Calculated properties

- CuAu-type copper gallium diselenide: HSE06 energy of formation -0.62 eV per atom [measured: CuGaSe2 (I-42d): formation enthalpy -316.6 kJ/mol]